Compound, Case, Method, Remark, Mo 3d5/2 core-level binding energy relative to EF (calibrated against one experimental peak) [eV], ΔBE(Mo 3d5/2) vs. the substrate peak [eV], Mo 3d5/2 initial-state shift vs. the substrate line [eV], Final-state relaxation term in BE(Mo 3d5/2) − BE(substrate Mo 3d5/2) [eV]
bare Mo(110), "surface Mo atom (bonded to H and 10 Mo, and to 2 C of the adsorbate; 0.1 Å above the adsorbate-free surface's top heavy atom) beside the adsorbed product of the step ZnEt2 → ZnEt* + Et*, coverage 0.89 per nm²", r2SCAN ΔSCF on r2SCAN+rVV10 geometries, "its lab check passed, but had no case like this; the product may have lower forms", 227.86, -0.04, 0.03, -0.07